DFT results

According to r2SCAN+U, monoclinic TlNiAu2O6 in C2/c has a number of electrons in occupied 6s states per Tl atom of 0.9, a mean energy of the filled thallium 6s states measured from the valence band edge of -5.47 eV, a number of electrons in occupied 6p states per Tl atom of 0.7, a mean energy of the filled thallium 6p states measured from the valence band edge of -3.83 eV, a number of electrons in occupied 3d states per Ni atom of 8.1 and a mean energy of the filled nickel 3d states measured from the valence band edge of -3.69 eV.
At the r2SCAN level, Ho2S3 in Pnma shows a number of electrons in occupied 5d states per Ho atom of 1.8, a number of electrons in occupied 3p states per S atom of 4.7 and a mean energy of the filled sulfur 3p states measured from the valence band edge of -2.40 eV.
According to r2SCAN+rVV10, PbGe5Br12 in C2/m has a number of electrons in occupied 6s states per Pb atom of 2.0, a mean energy of the filled lead 6s states measured from the valence band edge of -6.73 eV, a number of electrons in occupied 6p states per Pb atom of 1.4, a number of electrons in occupied 4s states per Ge atom of 2.0, a mean energy of the filled germanium 4s states measured from the valence band edge of -6.09 eV and a number of electrons in occupied 4p states per Ge atom of 1.6.
At the r2SCAN level, Sc11Pd4Au9 in Cmmm shows a number of electrons in occupied 3d states per Sc atom of 1.8, a barycentre of the filled part of the Sc 3d band referenced to the Fermi energy of -2.40 eV, a number of electrons in occupied 4d states per Pd atom of 9.3, a barycentre of the filled part of the Pd 4d band referenced to the Fermi energy of -3.74 eV, a number of electrons in occupied 5d states per Au atom of 9.6 and a barycentre of the filled part of the Au 5d band referenced to the Fermi energy of -5.08 eV.
At the r2SCAN+U level, monoclinic CuZn(SO4)2 in P21/c shows a number of electrons in occupied 2p states per O atom of 5.0 and a mean energy of the filled oxygen 2p states measured from the valence band edge of -3.30 eV.
According to r2SCAN+rVV10, triclinic KGePo3 in P-1 has a number of electrons in occupied 3p states per K atom of 6.0, a mean energy of the filled potassium 3p states measured from the valence band edge of -14.58 eV, a number of electrons in occupied 4s states per Ge atom of 1.5, a mean energy of the filled germanium 4s states measured from the valence band edge of -8.66 eV, a number of electrons in occupied 4p states per Ge atom of 2.5 and a mean energy of the filled germanium 4p states measured from the valence band edge of -3.88 eV.
At the r2SCAN+rVV10 level, orthorhombic Y2Te3 in Fddd shows a number of electrons in occupied 4d states per Y atom of 1.9, a number of electrons in occupied 5s states per Te atom of 1.7, a mean energy of the filled tellurium 5s states measured from the valence band edge of -10.46 eV, a number of electrons in occupied 5p states per Te atom of 4.6 and a mean energy of the filled tellurium 5p states measured from the valence band edge of -2.02 eV.
At the r2SCAN level, tetragonal TiPt2Au in P4/mmm shows a number of electrons in occupied 3d states per Ti atom of 2.7, a barycentre of the filled part of the Ti 3d band referenced to the Fermi energy of -2.94 eV, a number of electrons in occupied 5d states per Pt atom of 9.0, a barycentre of the filled part of the Pt 5d band referenced to the Fermi energy of -3.53 eV, a number of electrons in occupied 5d states per Au atom of 9.7 and a barycentre of the filled part of the Au 5d band referenced to the Fermi energy of -4.78 eV.
According to r2SCAN+rVV10, triclinic CdGaAlTeS3 in P1 has a number of electrons in occupied 5s states per Te atom of 1.7, a mean energy of the filled tellurium 5s states measured from the valence band edge of -10.19 eV, a number of electrons in occupied 5p states per Te atom of 4.5, a mean energy of the filled tellurium 5p states measured from the valence band edge of -1.53 eV, a number of electrons in occupied 3p states per S atom of 4.8 and a mean energy of the filled sulfur 3p states measured from the valence band edge of -2.51 eV.
According to r2SCAN, orthorhombic ScMg2Ir in Cmcm has a number of electrons in occupied 3d states per Sc atom of 2.0, a barycentre of the filled part of the Sc 3d band referenced to the Fermi energy of -2.08 eV, a number of electrons in occupied 5d states per Ir atom of 8.5 and a barycentre of the filled part of the Ir 5d band referenced to the Fermi energy of -2.62 eV.
According to r2SCAN+rVV10, Tl5PaS6 in C2/m has a number of electrons in occupied 3p states per S atom of 4.4 and a barycentre of the filled part of the S 3p band referenced to the Fermi energy of -2.49 eV.
At the r2SCAN+rVV10 level, orthorhombic Ba3Te2Se in Immm shows a number of electrons in occupied 5p states per Ba atom of 6.0, a mean energy of the filled barium 5p states measured from the valence band edge of -12.45 eV, a number of electrons in occupied 5s states per Te atom of 1.9, a mean energy of the filled tellurium 5s states measured from the valence band edge of -9.25 eV, a number of electrons in occupied 5p states per Te atom of 5.4 and a mean energy of the filled tellurium 5p states measured from the valence band edge of -0.94 eV.